Within r²SCAN+rVV10, the band of the bend of CH bonded to two C and Ir (mixed with the bend of CH bonded to two C and Pt; the 2nd highest in wavenumber of 6 such; one mode per cell) at the reacting site after the step Pt(MeCp)Me3 → Pt(MeCp)Me2* + Me* on clean Ir(111) (slab model with a cell area of 1.0 nm²) (remark: not checked against measurements; other bonds also changed, which the equation doesn't show; the product may have lower forms) is found to have an infrared intensity (per cell, field normal to the surface) of 0.2 km/mol. Within DFT (PBEsol), the band of the rock of CH2 bonded to C and N (mixed with the rock of CH3 bonded to C; rock of CH3 bonded to N; the higher in wavenumber of 2 such; one mode per cell) at the reacting site before the step O-H* + (O)2Hf(NEtMe)2* → (O)3Hf(NEtMe)* + HNEtMe (earlier: Hf(NEtMe)4 binds at O-H and loses NEtMe as HNEtMe, then the grafted group loses NEtMe as HNEtMe to another O-H) on amorphous SiO2 with 4.1 OH per nm² (1.5 nm² cell) (remark: not checked against measurements; one small patch, and a learned potential made the glass) is found to have an infrared intensity (per cell, field normal to the surface) of 0.1 km/mol. The band of the symmetric N-H stretch of hydrogen-bonded NH2 bonded to Si (mixed with the N-H stretch of weakly hydrogen-bonded NH bonded to two Si; one mode per cell) at the reacting site after the step N-H* + N-Hf(NH2)3* → (N)2Hf(NH2)2* + NH3 (earlier: HfCl4 binds at N-H and loses Cl as HCl, then NH3 replaces the grafted group's Cl with NH2, releasing HCl (three times)) on β-Si3N4(0001) functionalized with NH2 at 6.0/nm² and NH at 6.0/nm² (slab model with a cell area of 1.5 nm²) was studied in DFT (PBEsol) (remark: not checked against measurements; the product may have lower forms; rough, from few k-points), where its infrared intensity (per cell, summed over both in-plane directions) equals 320 km/mol. The band of the bend of OH bonded to two Zn (one mode per cell) at the reacting site before the step O-H* + MoO2Cl2 → O-MoO2Cl* + HCl on OH-terminated amorphous InGaZnO4 (6.9 OH nm⁻²) (slab model with a cell area of 1.2 nm²) was studied in DFT (PBEsol) (remark: not checked against measurements; one small patch, and a learned potential made the glass), where its infrared intensity (per cell, field normal to the surface) equals 0.6 km/mol.